Computed values

Within MACE-MPA-0 (machine-learned potential), Al3S2 (R-3m) is found to have a volume per atom of 17 Å³/atom.
pyrite N2Pt (+1.6% biaxial strain in the (001) plane) was studied in PBEsol (remark: doubtful), where its CBM effective mass equals 0.65 m_e.
CoPt3 (Cmmm) was studied in LDA+SOC, where its electronic density of states near the Fermi level (within about 0.2 eV) equals 1.334 states/eV per atom, its highest spin moment of any atom equals 1.865 Bohr magnetons and its highest atom-resolved orbital moment mL in absolute value equals 0.060 Bohr magnetons. In the lab, CoPt3 (L1_2 ordered, Pm-3m) shows an ordered moment of 1.64 μB (for Co, bulk, chemically ordered, polarized neutron scattering).
BeCd3SSe3 (P3m1) was studied in r2SCAN, where its direction-averaged hole mass mh (harmonic mean) equals 0.345 m_e, its elastic tensor component C11 equals -3.45 GPa, its elastic tensor component C12 equals 114.0 GPa, its elastic tensor component C13 equals 42.82 GPa and its elastic tensor component C33 equals 121.1 GPa.
Within LDA, BaNb4O6 (P4/mmm) is found to have a volume per atom of 13 Å³/atom.
CoCuRh4Ru2 (C222) was studied in HSE06, where its net spin moment equals 0.8 μ_B/atom.
Within r2SCAN, Hg2Mg4Pd (R-3m) (on the lattice of Mg4PdZn2) is found to have an electronic density of states near the Fermi level (within about 0.2 eV) of 0.277 states/eV per atom.
Within r2SCAN, Ba2FeTaO6 (P4/mmm) (P4/mmm order with 33% unlike pairs) is found to have a net spin moment of 0.5 μ_B/atom.
Within r2SCAN, Ga2In2PSb3 (P3m1) (at 2 GPa) is found to have a volumetric change of -3.608 %.
In2Sn7 (P-31m) (-0.5% biaxial strain in the (0001) plane) was studied in PET-OMAD-S (machine-learned potential), where its volume per atom equals 26 Å³/atom.
Fe2GaLa (P63/mmc) was studied in HSE06, where its volume per atom equals 21 Å³/atom.
CdCu2O2SiTe2 (C2) was studied in r2SCAN, where its formation energy per atom equals -0.8 eV atom⁻¹.